Calculated properties

Crystal & Space group & Functional & Computed band-gap energy [eV] \\
\hline
UAg2Si2 & I4/mmm & r2SCAN & 0.00 \\
HfWAg & P4/nmm & HSE06 & 0.00 \\